Calculated properties

compound & space group & system & method & remark & result \\
\hline
an extra Ga atom in amorphous SiOₓ with x = 1.75 & - & charge +3, Fermi level at mid-gap, mean over cells' lowest sites & r2SCAN & not checked against measurements; the glass is a bond-switching model & solution energy with bulk gallium as the reference state 6.89 eV; solution energy referenced to the isolated Ga atom 4.06 eV \\
monoclinic HfO$_{2}$, space group P21/c, doped with neodymium (6.25% of cation sites) and containing 1.56% compensating oxygen vacancies & - & clamped to the polar phase's (111) plane at +2% biaxial strain, in its own lowest orientation, one quasi-random Hf30Nd2O63 cell & r2SCAN+rVV10 & not checked against measurements & relative energy with respect to the ferroelectric Pca2_1 film -4.0 meV per formula unit \\
(111) gallium(III) oxide surface & C2/m & β-gallia-type structure, axes b < c < a, β = 104°, 17.9 Å slab, relaxed in the 1×1 cell, cut between atomic planes 1.16 Å apart, with O outermost on both sides, on one of the slab's two faces, for the outermost O atom & r2SCAN & a lower structure may be missing & outward displacement relative to the bulk-terminated position, lower of 2 distinct values 0.18 angstrom; outward relaxation from the bulk-terminated position, larger of 2 distinct values 0.20 angstrom; minimum of 2 distinct lateral relaxations relative to the bulk site 0.24 angstrom; lateral relaxation from the bulk lattice site (higher of 2 distinct values) 0.33 angstrom; QTAIM charge (lower of the 2 different values it takes) -1.25 e; Bader charge (higher of 2 distinct values) -1.24 e \\
gaseous MnCp(CO)(N2) & - & name: carbonyl(cyclopentadienyl)(dinitrogen)manganese & binary-encounter-Bethe (BEB) theory on G0W0 levels//ωB97X-D3(BJ) & not checked against measurements; a ground state's spin is unsure & peak value of the total electron ionisation cross-section Q$_{ion}$ 22.5 Å²; peak position of the electron-impact ionization cross section 82 eV \\
short-circuited Pt(111)/wurtzite Al$_{0.67}$Sc$_{0.33}$N(0001)/Pt(111) capacitor & - & 8 cation planes thick, ordered alloy with zigzag chains of the rarer cation, fcc Pt strained to fit the film, abrupt single-domain model, with 1 N removed and 1 O added for each outermost cation at its top interface, polarized away from the top interface, at the interface that the polarization points away from & r2SCAN+rVV10 & not checked against measurements & 2D density of Sc(film)···Pt(electrode) close contacts 10.9 per nm²; shortest distance from a film scandium atom to an electrode platinum atom 2.62 angstrom; average Sc–Pt contact length (Sc in the film, Pt in the electrode) 3.15 angstrom \\
oxygen vacancy with added hydrogen near the interface between Si$_{4}$O$_{5}$N$_{2}$ and (001) silicon & - & 4.7 Å into the amorphous Si4O5N2 from interface 1 & HSE06 & one site in one model; the passivant doesn't stay bonded at the defect; the defect moves or rebonds away from this site; its rebonding leaves an atom further out short of a bond; its depth differs with its charge & M$_{tot}$ (spin) for charge state +3 0.00 μB; shortest bond distance from the H atom, to a neighbouring N, charge state +3 1.032 angstrom; IAO partial charge on H (charge state +3) 0.36 e \\
a shorted capacitor of polar (Pca21) Hf0.5Zr0.5O2 (001) between Ti-ended TiN(111) electrodes & - & 8 cation planes thick, ordered alloy, rock-salt TiN strained to fit the film, abrupt single-domain model, polarization counted from cubic fluorite, polarized from bottom to top, with one added H atom between cation planes 6 and 7 from the bottom, one per 79 Å², neutral cell, planes counted from the interface that the polarization points away from & r2SCAN+rVV10 & not checked against measurements; the film became distorted at an interface & defect-induced band shift in cation layer 7 with respect to the Fermi level -0.18 eV; defect-induced band shift in cation layer 8 with respect to the Fermi level -0.02 eV \\
OH-terminated α-cristobalite SiO$_{2}$(101) with 4.9 single Si-OH groups per nm² & - & band of the bend of OH bonded to Si (mixed with the Si-O stretch of OH bonded to Si; motion of the slab's own bonds; the 2nd highest in wavenumber of 3 such; one mode per cell) at the reacting site before the step Hf-O-H* + HfCl4 → Hf-O-HfCl3* + HCl (earlier: HfCl4 binds at O-H and loses Cl as HCl, then H2O replaces the grafted group's Cl with OH, releasing HCl (three times)), 1.6 nm² cell & PBEsol & such values missed their lab check in r2SCAN+rVV10 & harmonic vibrational frequency 991 cm^-1 \\
a-In-Ga-O (cation ratio In:Ga = 1:5) & - & Ga atom (bonded to 5 O; 3.77 Å from the defect) at an O vacancy (charge 0; the missing O was bonded to 1 In and 2 Ga; nearest metals Ga at 1.5 Å, In at 1.8 Å, Ga at 2.3 Å, Ga at 3.2 Å and Ga at 3.4 Å) & r2SCAN & such values missed their lab check; a learned potential made the glass & ⁷¹Ga quadrupolar coupling constant C_Q 16.3 MHz; electric field gradient asymmetry parameter 0.31 \\
isolated Cr adatom on Fe(100) & - & - & transition-state theory on RPBE & the same calculation in r2SCAN+rVV10 missed its lab check on barriers; functionals disagree on its spin & hopping rate per path in the easiest direction at 25 °C 6e+06 s⁻¹; hopping rate per path in the easiest direction at 100 °C 7.7e+07 s⁻¹; hopping rate per path in the easiest direction at 250 °C 1.4e+09 s⁻¹; hopping rate per path in the easiest direction at 400 °C 6.9e+09 s⁻¹ \\
ZnTe & F-43m & Al on Zn's site next to Al on Zn's site, in its lowest form at each charge & HSE06 & the pair may not be bound; not checked against measurements & P$_{min}$ (q = +2, E$_{F}$ at VBM), lowest principal value of the elastic dipole tensor P$_{ij}$ (P > 0 for expansion) 4.0 eV; elastic dipole P$_{mid}$ (intermediate eigenvalue, positive for outward expansion of the crystal), charge +2, E$_{F}$ = VBM 4.2 eV; P$_{max}$(q = +2, E$_{F}$ = E$_{VBM}$), largest eigenvalue of the elastic dipole tensor (positive = expansion) 4.2 eV \\
free-standing (111) slab of monoclinic (P21/c) HfO$_{2}$ with 6 cation layers & - & bare, doped with 2 La for Hf and 1 O vacancy per 49 Å² cell, dopants in the second cation layer & one-shot HSE06 on r2SCAN+rVV10 orbitals and geometries & the same calculation in r2SCAN+rVV10 missed its lab check & La segregation energy with respect to the middle of the slab (negative values favour segregation) -0.741 eV per La \\
4H-silicon carbide & P6$_{3}$mc & S–vacancy defect pair (S$_{C}$–Va$_{Si}$), 4H polytype, charge 0, spin 1, on the hexagonal site of C and the hexagonal site of Si, about Cs symmetry, nucleus: Si with 4 C at 1.82 to 1.92 Å, 3.69 Å from the atom with the most spin, mean of 2 alike & PBEsol on HSE06 geometries & - & integrated spin magnetization in the atom's Voronoi volume 0.013 electrons \\
fluorinated monoclinic ZrO2(-111), with 18.0 F per nm² & - & top Zr atom (originally bonded to 6 F; already out on the surface, 6.4 Å from its lattice site) carrying 3 CH3 (the surface has 3 F fewer), in a rebuilt form of the surface, 1.33 nm² cell & r2SCAN+rVV10 & the surface has many rebuilt forms, and lower ones may exist; the surface is metastable, as it has a lower form & Zr Bader charge 2.37 e; total Bader charge on the ligands -1.52 e; displacement of the Zr atom toward the vacuum 0.08 angstrom; shortest bond distance from the Zr atom to the surface 2.27 angstrom; number of bonds still linking the Zr atom to the surface 3 \\
a Ga dangling bond (backed by three N) near the interface of SiO2 on the polar faces of Al0.25Ga0.75N & - & 0.6 Å into the Al0.25Ga0.75N from interface 1, the metal face, (0001), of Al0.25Ga0.75N against SiO2, total charge 0, reaction: Ga• + H2 → Ga-H + H & HISS & one path at one site in one model; not checked against measurements & reaction energy for infinitely separated reactants and products 1.08 eV \\
bimolecular gas-phase abstraction step F + Si(CH$_{3}$)$_{4}$ → Si(CH$_{2}$)(CH$_{3}$)$_{3}$ + HF & - & - & collision theory for hard spheres 5 Å across & not checked against measurements; no saddle was found, and the real rate may be far lower & log10 k$_{∞}$ at 100 °C (upper limit, k$_{∞}$ in cm³ molecule⁻¹ s⁻¹) -9.3; log10 k$_{∞}$ at 200 °C (upper limit, k$_{∞}$ in cm³ molecule⁻¹ s⁻¹) -9.2; log10 k$_{∞}$ at 300 °C (upper limit, k$_{∞}$ in cm³ molecule⁻¹ s⁻¹) -9.2; log10 k$_{∞}$ at 400 °C (upper limit, k$_{∞}$ in cm³ molecule⁻¹ s⁻¹) -9.1 \\
cleavage of the Si–O bond by aqueous HF$_{2}$⁻ in the Si(OH)$_{2}$F-OSiH$_{3}$ cluster model of SiO$_{2}$ & - & 2 further explicit waters, etchant at 1 mol/L, associative path & PBE0-D3(BJ)/SMD//B3LYP-D4 & this method missed its lab check; the change with temperature is unreliable; rough, as its top isn't a saddle & base-10 logarithm of the per-bond Eyring rate in s⁻¹ at 80 °C and an etchant concentration of 1 mol L⁻¹ 6.3 \\
single Sr atom on Se-deficient freestanding monolayer InSe, one Se atom removed from the top surface & - & where it lands from above, in a periodic sheet of 63 atoms & r2SCAN+rVV10 & - & HOMO energy referenced to vacuum at the atom-bearing face -4.30 eV; bottom empty electronic level, measured from the vacuum level on the side where the atom sits -3.33 eV \\
ZrSiO4 & I41/amd & interstitial Cl & DD-RSH-CAM & a lower state may be missing; an unsure finite-size correction; the carriers may be the host's own; a charge may not be stable; this method missed its lab check & (5+/4+) charge transition level above the VBM 1.10 eV; (5+/4+) charge transition level below the CBM 6.90 eV \\
gas-phase dissociative ionization e⁻ + P(OH)(OiPr)2 → P(OiPr)2⁺ + OH + 2 e⁻ & - & - & B2GP-PLYP-D3(BJ)//ωB97X-D3(BJ) & not checked against measurements & 0 K thermochemical threshold energy 10.33 eV \\
wurtzite GaN & P63mc & Mg on Ga's site next to Zn on Ga's site, charge -1, spin 1/2, about C1 symmetry, nucleus: N with 3 Ga at 1.92 to 1.94 Å and 1 Zn at 2.01 Å, 3.15 Å from the atom with the most spin & r2SCAN on HSE06 geometries & - & ¹⁴N quadrupole coupling constant e²qQ/h 0.61 MHz; integrated spin magnetization in the atom's Voronoi volume 0.133 electrons \\
clean (2×2)-reconstructed InN(0001) with indium adatoms & - & neutral Sc atom on In's site, 1.30 nm² cell & r2SCAN+rVV10 & this method missed its lab check & energy change on moving the substituent from the fifth atomic layer to an adatom's place (negative if favourable) 3.43 eV; segregation energy from the fifth atomic plane to a site in the topmost plane that bears an adatom (negative means favourable) 0.36 eV; segregation energy E(threefold top-layer site) − E(atomic layer 5) 0.21 eV; segregation energy E$_{seg}$ in the third atomic layer relative to the fifth (negative if favourable) -0.16 eV \\
monoclinic hafnia & P2$_{1}$/c & Ba–W defect pair (Ba$_{Hf}$–W$_{Hf}$), charge +1, spin 1/2, about C1 symmetry, nucleus: W with 7 O at 1.79 to 2.25 Å, part of the defect, 4.68 Å from the atom with the most spin & HSE06 & a lower, rearranged state exists & integrated spin magnetization in the atom's Voronoi volume 0.000 electrons \\
hydroxylated hexagonal La$_{2}$O$_{3}$(0001) surface at a coverage of 10.0 OH nm⁻² & - & N atom (in C6H18N3Zr; bonded to 2 C and Zr; accepting an H bond from O; one of 3 alike) of the adsorbed product of the step O-H* + Zr(NMe2)4 → O-Zr(NMe2)3* + HNMe2, coverage 0.83 per nm² & PBEsol ΔSCF on r2SCAN+rVV10 geometries & not checked against measurements; one of several forms of this termination; the surface is metastable, as it has a lower form; the product may have lower forms; a little less sure, as it converged slowly & ΔE$_{b}$(N 1s) vs. gas-phase Zr[N(CH3)2]4 (N bonded to 2 C and Zr) -1.93 eV \\